Ga2Al3As2Sb3 [Cm]
functional: PET-OMAD-S (machine-learned potential)
lowest zone-center optical phonon frequency (negative if imaginary): 49.82 cm^-1

In4AlP3Sb2 [R3m]
functional: PET-MAD-S 1.6+D3(BJ) (machine-learned potential)
lowest zone-center optical phonon frequency (negative if imaginary): 31.23 cm^-1

W$_3$Mo$_4$ [C2/m, monoclinic]
functional: PET-MAD-S 1.6 (machine-learned potential)
lowest zone-center optical phonon frequency (negative if imaginary): 133.6 cm^-1

zinc germanium nitride [R3m, rhombohedral]
functional: GGA-PBE
lowest zone-center optical phonon frequency (negative if imaginary): 119.9 cm^-1

CdHg$_2$Zn$_3$Se$_6$ [Cm, monoclinic]
functional: Stillinger-Weber (force field)
lowest zone-center optical phonon frequency (negative if imaginary): 60.92 cm^-1

TiVO$_4$ [P$\bar{4}$2$_1$m, tetragonal]
functional: MACE-MPA-0 (machine-learned potential)
lowest zone-center optical phonon frequency (negative if imaginary): 17.15 cm^-1

Ag$_4$TiS$_4$ [I$\bar{4}$2m, tetragonal]
functional: PET-MAD-S 1.6 (machine-learned potential)
lowest zone-center optical phonon frequency (negative if imaginary): 18.07 cm^-1

PtPdSi [P$\bar{6}$2m, hexagonal]
functional: PET-OMAD-S (machine-learned potential)
lowest zone-center optical phonon frequency (negative if imaginary): 53.78 cm^-1

ScBSe$_3$ [I$\bar{4}$m2, tetragonal]
functional: DFT-LDA
lowest zone-center optical phonon frequency (negative if imaginary): 38.31 cm^-1

Sr$_2$HfZrO$_6$ [I4/m, tetragonal]
functional: GGA-PBEsol
lowest zone-center optical phonon frequency (negative if imaginary): -82.99 cm^-1

CoCu [P6$_3$/mmc, hexagonal]
functional: MEAM (force field)
lowest zone-center optical phonon frequency (negative if imaginary): 86.43 cm^-1

Na$_4$TlCl$_4$Br [R$\bar{3}$m, rhombohedral]
functional: PET-OMAD-S (machine-learned potential)
lowest zone-center optical phonon frequency (negative if imaginary): 32.02 cm^-1

AuGaAl [P4mm, tetragonal]
functional: GGA-PBEsol
lowest zone-center optical phonon frequency (negative if imaginary): 55.33 cm^-1

Si$_3$GeSn$_2$ [P3m1, trigonal]
functional: GGA-PBE
lowest zone-center optical phonon frequency (negative if imaginary): 49.55 cm^-1

CdSnSb$_2$ [R3m, rhombohedral]
functional: GGA-PBEsol
lowest zone-center optical phonon frequency (negative if imaginary): 28.94 cm^-1

NiIn$_4$ [Ccce, orthorhombic]
functional: GGA-PBE
lowest zone-center optical phonon frequency (negative if imaginary): 12.39 cm^-1

ordered MoAs$_{0.5}$P$_{0.5}$ [Pmn2$_1$, orthorhombic]
functional: SevenNet-0 (machine-learned potential)
lowest zone-center optical phonon frequency (negative if imaginary): 82.64 cm^-1

InGaSSe [R3m, rhombohedral]
functional: SevenNet-0+D3(BJ) (machine-learned potential)
lowest zone-center optical phonon frequency (negative if imaginary): 33.61 cm^-1

HfSiC$_2$ [R3m, rhombohedral]
functional: GGA-PBEsol
lowest zone-center optical phonon frequency (negative if imaginary): 125.4 cm^-1

MnFeNi [P3m1, trigonal]
functional: SevenNet-l3i5 (machine-learned potential)
lowest zone-center optical phonon frequency (negative if imaginary): 138.8 cm^-1

SnSi$_2$Ge$_3$ [Imm2, orthorhombic]
functional: PET-OMAD-S (machine-learned potential)
lowest zone-center optical phonon frequency (negative if imaginary): 60.51 cm^-1

graphite (carbon) [P6$_3$/mmc, hexagonal], 2D form, 3 layers
functional: r2SCAN+rVV10
lowest zone-center optical phonon frequency (negative if imaginary): 23.12 cm^-1

Sn5S7Se3 [Cm]
functional: PET-OMAD-S+D3(BJ) (machine-learned potential)
lowest zone-center optical phonon frequency (negative if imaginary): 33.42 cm^-1

TiTaGe$_2$Si$_2$ [F222, orthorhombic]
functional: PET-OMat-S (machine-learned potential)
lowest zone-center optical phonon frequency (negative if imaginary): 125.8 cm^-1

PtPdSi$_2$ [Pmn2$_1$, orthorhombic]
functional: GGA-PBEsol
lowest zone-center optical phonon frequency (negative if imaginary): 62.61 cm^-1

magnesium titanate [C2/m, monoclinic]
functional: MACE-MPA-0 (machine-learned potential)
lowest zone-center optical phonon frequency (negative if imaginary): 105.6 cm^-1

TiWAl [Fmm2, orthorhombic]
functional: PET-OMat-S (machine-learned potential)
lowest zone-center optical phonon frequency (negative if imaginary): 68.24 cm^-1

CoCuAl2 [Pmc21]
functional: SevenNet-0 (machine-learned potential)
lowest zone-center optical phonon frequency (negative if imaginary): 92.25 cm^-1

Al$_2$CS [P3m1, trigonal]
functional: GGA-PBEsol
lowest zone-center optical phonon frequency (negative if imaginary): 143.9 cm^-1

ordered TiSi$_{0.5}$Ge$_{0.5}$ [C2/m, monoclinic]
functional: PET-OMat-S (machine-learned potential)
lowest zone-center optical phonon frequency (negative if imaginary): 102.2 cm^-1

Ag$_2$Tl$_2$AsCl [Pmn2$_1$, orthorhombic]
functional: SevenNet-0 (machine-learned potential)
lowest zone-center optical phonon frequency (negative if imaginary): 12.07 cm^-1

In2S2Se [C2]
functional: GGA-PBE
lowest zone-center optical phonon frequency (negative if imaginary): 50.63 cm^-1